Simulation summary

transition-state theory on r2SCAN+rVV10 (no better than guessing on published processes) predicts that the initial uptake of bis(tert-butylimido)bis(dimethylamido)molybdenum after the inhibitor acetylacetone (enol) (100 Pa; a layer with a one-molecule gap in each cell wherever it stays) on bare Mo(110) surface relative to amorphous SiO₂ with 4.1 OH nm⁻² (precursor at 10 Pa) (remark: this method missed its lab check on sticking probabilities; first steps on ideal surfaces, not a film's selectivity; one patch of a glass that a learned potential made; the limits are for a further step that takes 1 s or no time; the slab has a lower form; this approach missed its lab check on selectivity; uptake on Mo(110) may be too low; uptake on SiO2 may be too high) has a lower limit of the common logarithm of the Mo(110)-to-SiO₂ uptake-rate ratio at 350 °C of -18.5 and a log10(uptake rate on Mo(110) / uptake rate on SiO₂) at 350 °C, upper limit of -17.1.